Calculated properties

Cr₂Al₃Fe₃O₁₂ (R3̄) by r2SCAN+U -> formation energy -2.5 eV/atom
RbBaCoH6 (F-43m) by r2SCAN -> formation energy -0.4 eV/atom
GaAu (P6₃/mmc) by r2SCAN -> formation energy -0.2 eV/atom
ScGdN₂ (R3̄m) by PBE -> formation energy -1.7 eV/atom
ThSrF₆ (P4₂/m), no spin by r2SCAN+rVV10 -> formation energy -4.4 eV/atom
Ir₂PaLu (P2₁/c) by PBEsol -> formation energy -0.9 eV/atom
Pt₂SBr₂ (I4̄m2), no spin by PBE -> formation energy -0.3 eV/atom
chromium(III) oxychloride (Pmmn) by PBE+U -> formation energy -1.9 eV/atom; vs experiment: formation enthalpy -566.47 kJ/mol (298 K)
InPO₄·H₂O (P1̄) by r2SCAN -> formation energy -1.9 eV/atom
zinc phosphorus triselenide (R3̄) by HSEsol -> formation energy -0.4 eV/atom
NbBa₂Te₄ (P2₁/m) by r2SCAN+rVV10 -> formation energy -1.3 eV/atom
Al₃Co₅O₁₂ (Pc) by r2SCAN+U -> formation energy -2.0 eV/atom
CoLaO₂ (R3̄m) by r2SCAN+U -> formation energy -2.5 eV/atom
NiSbTe (P213) by r2SCAN+rVV10 -> formation energy -0.2 eV/atom
Eu2CuO4 (I4/mmm) by r2SCAN -> formation energy -2.5 eV/atom
ZnCd₃Pt (P2₁3) by r2SCAN+rVV10 -> formation energy -0.3 eV/atom